Simulation summary

| crystal | space group | functional | result |
|---|---|---|---|
| K2Hf2S5 | C2/c | r2SCAN+rVV10 | magnitude of the Hf quadrupole coupling constant 1404 MHz; highest pure quadrupole resonance frequency of hafnium 297 MHz |
| ZnZr5Ge3 | P63/mcm, no. 193 | DFT-r2SCAN | magnitude of the Ge quadrupole coupling constant 21.4 MHz; highest pure quadrupole resonance frequency of germanium 3.28 MHz |